Calculated properties

SOGGA gives the Mn-Co-Pd compound Mn₂CoPd₃ [Cmmm, #65] an electronic density of states near the Fermi level (within about 0.2 eV) of 0.901 states/eV per atom, a spin polarization near the Fermi level of -34.92 % and a maximum site-projected spin moment of 3.623 μB. DFT (r2SCAN) gives Li2Ga2SiS6 [Cc] an average volume per atom of 21 Å³/atom. hybrid DFT (HSE06) gives Al3 Co1 Cu2 Li1 Sc1 Ta1 [Pm, #6] (-0.8% (001) biaxial strain) an electronic density of states near the Fermi level (within about 0.2 eV) of 0.456 states/eV per atom, an E(ε) − E(0) of 0.772 meV/atom and a mean in-plane normal stress in the tension-positive convention of -1.208 GPa. DFT (PBEsol) gives Ba4Cu8SnBiAs6 [I-42m] (on the lattice of Ba4Ag8SnBiAs6) an electronic density of states near the Fermi level (within about 0.4 eV) of 0.363 states/eV per atom. DFT (LDA) predicts that the chromium tin oxide CrSnO₂ [P6₃/mmc, #194] (90° spiral magnetic order) has a magnetic moment per atom of 0.0 μ_B/atom. DFT (PBEsol) gives Ga1 K1 O1 S1 [Pmm2, #25] an electronic density of states near the Fermi level (within about 0.2 eV) of 0.080 states/eV per atom. rVV10 gives the tantalum vanadium platinum selenide TaVPt₂Se₈ [P-1, #2] an electronic density of states near the Fermi level (within about 0.4 eV) of 0.498 states/eV per atom, a spin polarization near the Fermi level of 38.48 % and a maximum site-projected spin moment of 1.556 μB. hybrid DFT (HSE06) gives vacancy-ordered double perovskite Rb2PtCl6 [Fm-3m] (+0.5% biaxial strain in the (001) plane) a calculated minimum direct band gap of 3.277 eV. DFT (r2SCAN) gives zinc indate (ZnIn₂O₄) [Cmcm, #63] a strong-absorption onset (α = 10 μm⁻¹) of 3.192 eV, a reflectance at 589 nm of 15.79 %, a refractive index n (λ = 589 nm) of 2.312, an extinction coefficient at 589 nm of 0.108, a refractive index n (λ = 193 nm) of 2.278 and an extinction coefficient at 193 nm of 0.822. rev-vdW-DF2 predicts that As1 Br1 Se1 [P6₃mc, #186] has a hole effective mass mh* harmonically averaged over directions of 0.725 mₑ, a G_VRH of 16.15 GPa, a polycrystalline Young's modulus (Hill) of 40.74 GPa, an elastic stiffness constant C11 of 75.05 GPa and an elastic stiffness constant C12 of 25.93 GPa. hybrid DFT (HSE06) predicts that the gadolinium tantalum niobium oxide Gd₂TaNbO₈ [P2, #3] has a maximum site-projected spin moment of 6.843 μB and a median photon energy hν for optical transitions of 10.35 eV. DFT (LDA) predicts that the Fe-Cr compound Fe₇Cr₆ [R-3m, #166] has a magnetic moment per atom of 0.2 μ_B/atom.